AM05 predicts that the (11-20) surface of HgIn4As4Se (space group R3m) (4.3 Å film) (remark: doubtful: it includes the strain energy of another functional's geometry) has a γ<sub>surf</sub> of 0.34 J m-2.
r2SCAN predicts that InAl<sub>2</sub>As<sub>2</sub>Sb (space group P3m1) has a cell parameter a of 4.199 Å and a c of 20.96 Å.
r²SCAN+D3(BJ) predicts that indium gallium selenide (In<sub>3</sub>GaSe<sub>4</sub>) (space group P3m1) has an E<sub>f</sub> of -0.65 eV per atom.
SevenNet-0+D3(BJ) (machine-learned potential) predicts that a sheet of SnGeS2Se2 (space group Cm) (1 layer) has an energy of cleavage of 0.28 J m-2.
PBEsol predicts that the (101) surface of Pr2BiO2 (space group I4/mmm) (3.8 Å film) has an electronic density of states near the Fermi level (within about 0.2 eV) of 2.622 states/eV per atom and a largest local spin magnetic moment μ<sub>spin</sub> of 1.751 μ_B.
r²SCAN+SOC gives the (100) surface of hafnium titanium niobium nitride (Hf<sub>2</sub>TiNbN<sub>4</sub>) (space group I-4m2) (film 11.0 angstroms in thickness) a WF of 2.49 eV.
rev-vdW-DF2 predicts that the (100) surface of strontium gold phosphide (SrAuP) (space group I4<sub>1</sub>md) (film 6.4 angstroms in thickness) (remark: doubtful) has an electronic density of states near the Fermi level (within about 0.2 eV) of 0.387 states/eV per atom.
HSE06 gives the (101) surface of Pd-Au-Cu compound Pd<sub>4</sub>AuCu (space group P4/mmm) (film 10.7 angstroms in thickness) an electronic density of states near the Fermi level (within about 0.2 eV) of 0.592 states/eV per atom.